Computed values

Interstitial In diffusion in cubic scandium oxide [Ia-3, no. 206] (path: the lowest for long-range travel, charge +3) was studied in HSE06 hybrid DFT (remark: a rival form or path lies close; not checked against measurements), where its lowest principal value of the elastic dipole difference, saddle point minus orientation-averaged ground state (positive = expansive) equals 5.9 eV, its middle eigenvalue of ΔP = P_saddle − ⟨P_ground state⟩, with ⟨ ⟩ the average over orientations (positive for lattice expansion) equals 8.3 eV and its highest principal value of the activation elastic dipole tensor (saddle point minus orientation-averaged ground state, positive for expansion) equals 11.7 eV.
Within PBEsol on HSE06 geometries, an O vacancy (charge 0; 3.3 Å into the amorphous Al2O3 from the interface; nearest its centre are Al at 1.8 Å, Al at 1.8 Å and Al at 1.9 Å) in a stack of amorphous Al2O3/amorphous In3GaZn2O8 heterostructure (remark: atoms' shifts narrowly missed their lab check; one small model of the interface) is found to have a defect-induced initial-state ΔE_B(O 1s) for one atom at a distance of 2.7 Å from the defect center of 0.26 eV, a defect-induced initial-state ΔE_B(O 1s) for one atom at a distance of 2.8 Å from the defect center of 0.23 eV, a defect-induced initial-state ΔE_B(O 1s) for one atom at a distance of 2.9 Å from the defect center of 0.19 eV, a defect-induced initial-state ΔE_B(O 1s) for one atom at a distance of 3.0 Å from the defect center of 0.10 eV, a defect-induced initial-state ΔE_B(Al 2p) for one atom at a distance of 3.1 Å from the defect center of 0.22 eV and a mean initial-state O 1s core-electron binding energy shift (ΔCEBE) induced by the defect on 2 atoms lying 3.1 Å from its centre of 0.08 eV.
a 6-atom Re cluster on β-Si3N4(10-10) with 4.5 NH2 and 4.5 NH per nm² (lowest form found, unreacted with the surface) was studied in DFT (PBEsol) (remark: the same calculation in r2SCAN+rVV10 missed its lab check; may include a change of the surface itself; rests on an intact structure that is metastable against reacting with the surface), where its detachment energy of one atom to an isolated adatom equals 7.73 eV, its energy to split into supported clusters of 4 and 2 atoms equals 7.75 eV and its energy to split into supported clusters of 3 and 3 atoms equals 8.97 eV.
Within RPBE//rev-vdW-DF2, the reaction Cu(dmap)* → Cu(CH3N(CH3)CH2C(CH3)O)* + H* on Al/Cu-terminated η2-CuAl(001) (axes b < c < a) (dmap: 1-dimethylamino-2-propoxide) (remark: this method puts whole depositions too far uphill) is found to have a reaction energy relative to isolated adsorbed species, without coadsorbate interactions of 0.64 eV.
Within r²SCAN on HSE06 geometries, the Si–Si complex (SiHf–SiHf) in ordered Hf0.5Zr0.5O2 [Pc, no. 7] (polar orthorhombic phase, Hf and Zr in alternate (001) planes, charge +1, spin 1/2, about C1 symmetry, nucleus: O with 1 Si at 1.81 Å and 2 Zr at 2.33 to 2.66 Å, with the most spin) (remark: a lower, rearranged state exists) is found to have a ¹⁷O C_Q of -9.18 MHz and a Voronoi spin population of the atom of 0.663 electrons.
Within DFT-LDA, beryllium-doped wurtzite ZnO (8.33% of cation sites) ((0001) thin film under +3% biaxial strain, one quasirandom Zn44Be4O48 supercell, monodomain state) (remark: the same calculation in r2SCAN+rVV10 missed its lab check) is found to have a piezoelectric strain coefficient d33,f of a clamped thin film, normal to the film plane of 9.30 pm/V.
the reaction Mo(NH3)Cp2* → MoCp2* + NH3* on Mo/N-terminated β-Mo2N(001) was studied in RPBE//rev-vdW-DF2 (remark: this method puts whole depositions too far uphill; an adsorbate's ring lies on the surface, and has nearly left its metal; the program warned about an electronic state), where its reaction energy relative to isolated adsorbed species, without coadsorbate interactions equals -1.21 eV.
An O atom (neighbours In at 2.13 Å (which has 6 O), In at 2.14 Å (5 O), In at 2.19 Å (6 O), In at 2.20 Å (7 O)) in a-In-Ga-O (cation ratio In:Ga = 3:1) (melt-quench model no. 7, without defects, 1 eV smearing, energy calibration from the experimental ZnO peak position) was studied in r²SCAN with a full core hole (remark: not checked against measurements; a learned potential made the glass), where its σ_peak (O K-edge absorption, 1st of 3 peaks) equals 1.23 Mb, its O K-edge XANES peak height (absolute cross section, 2nd of 3 peaks) equals 0.77 Mb and its maximum cross-section of the 3rd of 3 peaks in the O K-edge absorption spectrum equals 0.61 Mb.
Within r²SCAN+rVV10 on rev-vdW-DF2 geometries, an ordered monolayer of the thiol C12H26S (R-SH → RS* + ½ H2, R = dodecyl) on bare Pd(111) surface (remark: this kind of calculation missed its lab check; r2SCAN+rVV10's magnetism here may be an artefact) is found to have a molecular areal density of lowest energy per molecule (candidates 3.81, 4.36 and 5.09) of 3.81 molecules/nm².
W/Ir(111) (single adatom, B step, triangular microfacet) was studied in r²SCAN+rVV10 (remark: this method missed its lab check on barriers; the search for paths was incomplete; the adatom is metastable, as it's lower once it enters or rearranges the surface; a saddle lies slightly off the traced path), where its migration barrier on the upper terrace, by hopping equals 0.664 eV, its hopping barrier for interlayer transport down the step, measured from the upper-edge site equals 0.537 eV, its additional step-edge barrier for hopping down, taken as descent saddle energy minus terrace saddle energy equals 0.243 eV, its E_a for step descent by exchange (initial state at the upper step edge) equals 0.371 eV and its Ehrlich–Schwoebel barrier for exchange (step-descent saddle energy minus terrace saddle energy) equals 0.077 eV.
Within DD-r²SCAN, Nb on Hf's site next to interstitial N in monoclinic HfO2 [P21/c] (in its lowest form at each charge) (remark: the pair may not be bound; not checked against measurements) is found to have an ε(3+/2+) − E_v of 2.08 eV, a ∂(ε(+3/+2) − E_VBM)/∂P of -5 meV/GPa and a pressure coefficient of the (+3/+2) transition level relative to the conduction band, as depth below the CBM of 13 meV/GPa.
A Ga atom (bonded to 4 O; to 5 O without the defect; 3.18 Å from the defect) at an O vacancy holding two H (charge +2; as one H on metal and a hydroxyl; the missing O was bonded to 3 Ga; nearest metals Ga at 1.6 Å, Ga at 2.6 Å, Ga at 3.0 Å, Ga at 3.3 Å and Ga at 3.3 Å) in a-Ga-Zn-O (cation ratio Ga:Zn = 5:1) was studied in HSE06 on r²SCAN geometries (remark: such values missed their lab check; a learned potential made the glass), where its nuclear quadrupole coupling constant C_Q of ⁷¹Ga equals -20.0 MHz.
Sr single atom on defective free-standing 1H-WS2 monolayer with a four-atom vacancy (1 W + 3 neighbouring S) cut from the upper side was studied in HSE06+rVV10 on r²SCAN+rVV10 geometries (remark: the same calculation in r2SCAN+rVV10 missed its lab check), where its binding energy at the most stable site, relative to the free atom (positive = bound) equals 4.12 eV, its transition-state energy relative to the isolated atom, for passage through the sheet equals -2.19 eV, its energy of the lowest-energy site referenced to the adatom on the pristine sheet equals -3.07 eV and its energy at the through-sheet saddle point with respect to an adatom on the defect-free sheet equals -1.15 eV.
A PKA on the O sublattice of Si2N2O (disilicon dinitride oxide) (sinoite structure, axes c < b < a, PKA bonded to 2 Si, 200-atom supercell, 0 K, recoil about 3° off [100] and 18° from the nearest bond direction, impact parameter 0.5 Å to the Si atom 1.6 Å ahead, single trajectory at 35.7 eV PKA energy) was studied in r²SCAN molecular dynamics, where its excess potential energy over the defect-free crystal at t = 2.71 fs equals 11.88 eV, its excess potential energy over the defect-free crystal at t = 3.84 fs equals 20.28 eV, its excess potential energy over the defect-free crystal at t = 5.9 fs equals 11.41 eV, its excess potential energy over the defect-free crystal at t = 8.6 fs equals 7.26 eV, its excess potential energy over the defect-free crystal at t = 12.56 fs equals 11.59 eV and its excess potential energy over the defect-free crystal at t = 19.15 fs equals 14.02 eV.
A Ga atom (bonded to 5 O; 3.37 Å from the defect) at interstitial H (charge -1; as H on metal; nearest metals Zn at 1.8 Å, In at 1.8 Å, Zn at 3.2 Å, Ga at 3.4 Å and Ga at 3.7 Å) in a-InGaZnO (In:Ga:Zn = 4:1:1) was studied in HSE06 on r²SCAN geometries (remark: such values missed their lab check; a learned potential made the glass; usually not the lowest form at this charge; includes a lasting rearrangement of the glass), where its nuclear quadrupole coupling constant C_Q of ⁷¹Ga equals -21.3 MHz.
The reaction OH* + N2H4 → NHNH2* + H2O (surface group's replacement) on wurtzite ZnO(0001) with a bridging hydroxyl coverage of 5.6 OH/nm² (lateral cell area of 1.08 nm²) was studied in transition-state theory on r²SCAN+rVV10 (remark: not checked against measurements; a more strongly bound state lies off this path; the polar slab has an unscreened field; the product isn't quite the equation's; the products lie above the transition state), where its log10(k/s⁻¹) from the adsorbed state at 100 °C equals 11.0, its log10(k/s⁻¹) from the adsorbed state at 200 °C equals 11.3, its log10(k/s⁻¹) from the adsorbed state at 300 °C equals 11.5 and its log10(k/s⁻¹) from the adsorbed state at 400 °C equals 11.6.
the ZrSSe/ZrSe2 heterobilayer (ZrSSe on top, Se-Zr-S from the bottom) with the top layer slid 5/12 of the long cell diagonal from AbC CbA stacking (sites lettered from the bottom, anions upper-case, strained to a shared lattice, AbC AcB at 1/3) was studied in r²SCAN+rVV10 (remark: not checked against measurements), where its energy referenced to the AbC AcB stacking order equals 7.71 meV per unit cell, its van der Waals gap (distance between facing atomic planes) equals 3.211 Å and its potential step ΔV (upper minus lower vacuum) equals 127.9 mV.
Within ωB97X-D3(BJ), gaseous NbPhF4 (name: tetrafluoro(phenyl)niobium) is found to have a ZPVE of 2.748 eV.
An O atom (bonded to 3 Ga; 2.79 Å from the defect) at interstitial H (charge +1; as a hydroxyl; nearest metals Ga at 2.3 Å, Ga at 2.3 Å, Ga at 2.5 Å, Ga at 2.5 Å and Ga at 3.1 Å) in Ga2O3 with an amorphous structure was studied in LAK on r²SCAN geometries (remark: such values missed their lab check; a learned potential made the glass), where its C_Q(¹⁷O) equals 5.56 MHz.
Within r²SCAN+rVV10, Ge(110):H with one H on every top-layer Ge atom, plus 4.4 adsorbed H per nm² (A = 1.36 nm² per surface cell) (remark: a rebuilt layer, which a real surface needn't reach) is found to have a ⟨q_Bader⟩, added H, CN_Ge = 1 of -0.31 e and an average H–Ge distance for added H with 1 bonded Ge neighbours of 1.531 Å.
Within G0W0@ωB97X-D3(BJ)//ωB97X-D3(BJ), gaseous BMeEt (name: ethyl(methyl)boron) (remark: not checked against measurements) is found to have an ionization energy of occupied level 7, counted from the highest, degenerate levels grouped of 14.4 eV, an ionization energy of occupied level 8, counted from the highest, degenerate levels grouped of 14.6 eV, an ionization energy of occupied level 9, counted from the highest, degenerate levels grouped of 15.3 eV, an ionization energy of occupied level 10, counted from the highest, degenerate levels grouped of 15.5 eV, an ionization energy of occupied level 11, counted from the highest, degenerate levels grouped of 15.7 eV and an ionization energy of occupied level 12, counted from the highest, degenerate levels grouped of 20.6 eV.
the gas-phase dissociative electron attachment e⁻ + CuF(hfac) → CuF⁻ + hfac (hfac: hexafluoroacetylacetonato) was studied in B2GP-PLYP-D3(BJ)//ωB97X-D3(BJ) (remark: not checked against measurements), where its thermochemical onset at 0 K equals 1.66 eV.
A recoiling Si atom in SiO2 (α-quartz structure, bonded to 4 O, 180-atom cell at 0 K, kicked along [0.27 -1 0.73 -0.64], 49° from pointing at a bonded neighbour, on a line that passes 1.2 Å from the O atom 3.3 Å ahead) was studied in r²SCAN molecular dynamics, where its maximum PKA displacement at a recoil energy of 32.6 eV equals 3.51 Å, its maximum PKA displacement at a recoil energy of 35.7 eV equals 3.76 Å, its maximum PKA displacement at a recoil energy of 42.8 eV equals 5.39 Å, its maximum PKA displacement at a recoil energy of 51.4 eV equals 6.58 Å, its maximum PKA displacement at a recoil energy of 56.3 eV equals 7.17 Å and its maximum PKA displacement at a recoil energy of 61.6 eV equals 8.32 Å.
the gas-phase protolytic release of cyclopentadiene from CpRh(butadiene) by CH3OH, leaving Rh(CH2CHCHCH2)(CH3O) was studied in CCSD(T)//ωB97X-D3(BJ) (remark: the same calculation in ωB97M-V missed its lab check on transition metals' reaction enthalpies), where its enthalpy change from reactants to products at 298 K equals 187.9 kJ mol⁻¹.